r2SCAN meta-GGA predicts that a Cl atom occupying a Zn lattice site in ZnN6 (No. 5) (dopant: Cl, 12.5%) (remark: doubtful: a label or description may not fit the structure that was computed) has an average distance from the dopant site to its 4 nearest neighbors of 2.339 angstrom.

r2SCAN meta-GGA predicts that an In atom occupying a Cd lattice site (site 1 of 3) in Zn2Cd3S4Te (No. 5) (substitution level 1/9) (remark: doubtful: the k-mesh, or the interpolation on it, may be too coarse) has an average distance from the dopant site to its 4 nearest neighbors of 2.744 angstrom.